First-principles data

Calculations on the (101̄0) hexagonal Ta₂MnFe₃ surface (space group P6₃/mmc) with r²SCAN yield a surface energy of 2.95 J/m^2.

Calculations on the (210) cubic V₃Re surface (space group Fm3̄m) with r²SCAN yield a surface energy of 3.27 J/m^2.

Calculations on the (031) orthorhombic Cs₂PtTe₂ surface (space group Immm) with r2SCAN+rVV10 yield a surface energy of 0.40 J/m^2.

Calculations on the (01-18) surface of Ga2S3 (space group R-3m) with r2SCAN+rVV10 (remark: perhaps lowered by a distortion) yield a surface energy of 0.32 J/m^2.

With r2SCAN+rVV10, we obtain for the (101) orthorhombic tetraindium tritelluride surface (space group Pnnm) a surface energy of 0.43 J/m^2.

With r2SCAN+rVV10, we obtain for the (111) tetragonal CuBe₂GaTe₄ surface (space group I4̄2m) (remark: may be polar) a surface energy of 0.68 J/m^2.

Calculations on the (110) orthorhombic BeGeN₂ surface (space group Pna2₁) with r²SCAN yield a surface energy of 2.10 J/m^2.

Calculations on the (123̄2) rhombohedral Y₃MoO₆ surface (space group R3̄) with r2SCAN+U yield a surface energy of 1.61 J/m^2.

With GGA-PBEsol, we obtain for the (0001) hexagonal Ni₃InGa₂ surface (space group P6/mmm) (spin polarization neglected) a surface energy of 1.53 J/m^2.

With r²SCAN, we obtain for the (101) tetragonal Cu₂MgSiTe₄ surface (space group I4̄2m) a surface energy of 0.41 J/m^2.

With r²SCAN, we obtain for the (0001) rhombohedral Mg₂InSbO₆ surface (space group R3) a surface energy of 1.08 J/m^2.

With r²SCAN, we obtain for the (102) orthorhombic chromium uranate surface (space group Pbcn) a surface energy of 1.49 J/m^2.

With r²SCAN, we obtain for the (101̄0) rhombohedral Ti₄Co₃ surface (space group R3̄) a surface energy of 2.28 J/m^2.

With GGA-PBEsol, we obtain for the (011̄8) rhombohedral TiNb₂C₂ surface (space group R3̄m) a surface energy of 2.54 J/m^2.

Calculations on the (011̄2) rhombohedral La₃Rh₇Pd₂ surface (space group R3̄m) with r²SCAN yield a surface energy of 1.67 J/m^2.

Calculations on the (101̄0) rhombohedral CaRh₃Ge₇ surface (space group R3̄c) with r2SCAN+rVV10 yield a surface energy of 1.45 J/m^2.

Calculations on the (110) kesterite Ag₂ZnSiS₄ surface with r²SCAN yield a surface energy of 0.58 J/m^2.

Calculations on the (511) cubic Ho₄RhIn surface (space group F4̄3m) with r²SCAN yield a surface energy of 1.27 J/m^2.

With r²SCAN, we obtain for the (110) monoclinic NbVO₅ surface (space group Cc) a surface energy of 0.72 J/m^2.

Calculations on the (001) tetragonal AgAl₃As₂Te₂ surface (space group P4̄m2) with r²SCAN yield a surface energy of 0.35 J/m^2.

With r2SCAN+rVV10, we obtain for the (011̄1) A-type lanthanum oxide surface a surface energy of 0.94 J/m^2.

Calculations on the (021) orthorhombic zinc fluoride surface (space group Pbcn) with r²SCAN yield a surface energy of 0.66 J/m^2.

With r²SCAN, we obtain for the (130) tetragonal Sc₄O₅ surface (space group I4/m) a surface energy of 1.12 J/m^2.

With r2SCAN+rVV10, we obtain for the (010) orthorhombic NaIn₂Ga surface (space group Pnma) a surface energy of 0.58 J/m^2.

With r2SCAN+U, we obtain for the (110) triclinic CrNb(P₂O₇)₂ surface (space group P1) a surface energy of 1.19 J/m^2.

Calculations on the (101) surface of Sc3CoSi2 (space group Pnma) with r²SCAN yield a surface energy of 1.24 J/m^2.

With r²SCAN, we obtain for the (001) monoclinic LiHf₃Si₃ surface (space group C2/m) a surface energy of 1.59 J/m^2.

Calculations on the (010) monoclinic Rb₂GeSe₃ surface (space group C2/m) with r2SCAN+rVV10 yield a surface energy of 0.23 J/m^2.

Calculations on the (310) tetragonal TaNb₄C₄ surface (space group I4/m) with r2SCAN+rVV10 yield a surface energy of 2.33 J/m^2.

Calculations on the (110) tetragonal Fe₅Al₄ surface (space group I4/mmm) with r²SCAN yield a surface energy of 1.66 J/m^2.

Calculations on the (110) surface of Ga4SnSb2S (space group I-42m) with r2SCAN+rVV10 yield a surface energy of 0.65 J/m^2.

With r²SCAN, we obtain for the (201) orthorhombic Sc₃PtSi₃ surface (space group Pnma) a surface energy of 1.55 J/m^2.